First-principles data

wurtzite ZnO (space group P6₃mc, no. 186), In at the Zn position adjacent to a Zn-site vacancy, charge +1, spin 1, about Cs symmetry, nucleus: Zn with 4 O at 1.94 to 2.00 Å, 2.0 Å from the atom with the most spin, mean of 2 alike, the lower in isotropic coupling's size of 2 such; PBEsol on HSE06 geometries (remark: the isotropic part lacks core polarization); a_iso(⁶⁷Zn) -7.91 MHz; ⁶⁷Zn dipolar hyperfine coupling T (A∥ = a_iso + 2T) -0.97 MHz
InGaZnO4 (space group P2/m), N on O's site next to Sn on Ga's site, Ga and Zn ordered in rows, charge +1, spin 1/2, on the O site with 2 Ga and 2 Zn at a mean 2.03 Å, about C1 symmetry, nucleus: Zn with 3 O at 1.95 to 1.99 Å and 1 N at 1.98 Å, 1.98 Å from the atom with the most spin; DD-PBE0 on HSE06 geometries (remark: the isotropic part lacks core polarization); a_iso(⁶⁷Zn) -19.3 MHz; ⁶⁷Zn dipolar hyperfine coupling T (A∥ = a_iso + 2T) -1.39 MHz